r2SCAN gives Li<sub>5</sub>PSe in P4/mmm, tetragonal a static dielectric constant ε<sub>0</sub> of 17.2.
PBEsol gives Mg<sub>3</sub>Ga<sub>2</sub>O<sub>6</sub> in R3m, rhombohedral a static dielectric constant ε<sub>0</sub> of 11.5.
In experiments on unstrained AlSb (F-43m), the static permittivity is 11 (300 K). r2SCAN gives AlSb in F-43m (+0.75% biaxial strain in the (110) plane) a static dielectric constant ε<sub>0</sub> of 11.6.
r²SCAN+D4 gives Ga2Al4P3As3 in P3m1 a static dielectric constant ε<sub>0</sub> of 10.5.
PBEsol predicts that B<sub>2</sub>NP in I-42d, tetragonal has a static dielectric constant ε<sub>0</sub> of 9.1.
r2SCAN predicts that RbIn2TlSe4 in P-6m2 (+2% biaxial strain in the (10-10) plane, other dimensions held) has a static dielectric constant ε<sub>0</sub> of 21.0.
r2SCAN gives K<sub>2</sub>AlInO<sub>4</sub> in P2/m, monoclinic a static dielectric constant ε<sub>0</sub> of 12.0.
r2SCAN gives BaSr<sub>5</sub>SSe<sub>3</sub>Te<sub>2</sub> in Cm, monoclinic a static dielectric constant ε<sub>0</sub> of 11.5.
r2SCAN gives YLu<sub>2</sub>ScO<sub>6</sub> in P1, triclinic a static dielectric constant ε<sub>0</sub> of 12.7.
PBEsol predicts that CsTiO<sub>6</sub>I in P312, trigonal has a static dielectric constant ε<sub>0</sub> of 10.2.
r2SCAN gives NaBeAs in P6<sub>3</sub>/mmc, hexagonal a static dielectric constant ε<sub>0</sub> of 10.9.
PBEsol predicts that Li7TaO6 in R3 (+2.4% biaxial strain in the (0001) plane) has a static dielectric constant ε<sub>0</sub> of 13.8.
r²SCAN+D3(BJ) gives CdSnF<sub>6</sub> in P312, trigonal a static dielectric constant ε<sub>0</sub> of 5.9.
PBEsol predicts that K2HgSnSe4 in I-42m (at 2 GPa) has a static dielectric constant ε<sub>0</sub> of 11.6.
PBEsol gives Au<sub>2</sub>SiS<sub>3</sub> in Cmc2<sub>1</sub>, orthorhombic a static dielectric constant ε<sub>0</sub> of 7.9.
PBEsol predicts that Cs<sub>2</sub>Na<sub>2</sub>Mg<sub>4</sub>Sb<sub>3</sub>As in I4mm, tetragonal (remark: doubtful) has a static dielectric constant ε<sub>0</sub> of 16.6.
r2SCAN predicts that Cs4SiCN4 in C2/m has a static dielectric constant ε<sub>0</sub> of 9.9.
r²SCAN+D3(BJ)-ATM predicts that K<sub>4</sub>AgCl<sub>5</sub> in R-3m, rhombohedral has a static dielectric constant ε<sub>0</sub> of 5.6.
PBEsol predicts that Rb<sub>2</sub>AsCl<sub>5</sub> in I4mm, tetragonal has a static dielectric constant ε<sub>0</sub> of 7.7.
r2SCAN gives Cd2Mg2STeSe2 in Amm2 a static dielectric constant ε<sub>0</sub> of 8.4.
PBEsol predicts that calcium indate in P2<sub>1</sub>/m, monoclinic has a static dielectric constant ε<sub>0</sub> of 14.4.
r2SCAN gives Li<sub>2</sub>TlGaS<sub>4</sub> in I-4, tetragonal a static dielectric constant ε<sub>0</sub> of 9.2.
r2SCAN gives Ga<sub>3</sub>VO<sub>7</sub> in R3m, rhombohedral a static dielectric constant ε<sub>0</sub> of 9.9.
PBEsol predicts that ScInN<sub>2</sub> in I4<sub>1</sub>/amd, tetragonal has a static dielectric constant ε<sub>0</sub> of 46.3.